| Formula | Space group | Theory | Calculated band gap [eV] | experiment |
|---|---|---|---|---|
| AgAlP2S6 | P21 | HSE | 2.85 | - |
| Cd2GeTe4 | I-4 | HSE | 1.29 | - |
| Mo2GaB2 | I-4m2 | r²SCAN | 0.00 | - |
| MnSn2V8WO28 | P-1 | HSE | 1.31 | - |
| C | Fd-3m | r²SCAN | 4.36 | band gap 5.5 eV (diamond, 300 K) |
| LiYMgSe3 | C2/m | HSE06 with spin-orbit coupling | 2.53 | - |
| Na3Mg2TaO6 | C2/m | r²SCAN | 4.99 | - |
| BaB4N5H | Pnma | HSE | 3.74 | - |
| YCrTeO6 | P-31c | HSE | 4.48 | - |
| TiWO5 | Pnma | r²SCANh | 3.60 | - |
| ZnSO4 | Pnma | HSEsol | 6.31 | - |
| N-niobium pentoxide | - | HSE | 3.03 | Nb2O5 (U3O8 type): band gap 3.3 eV |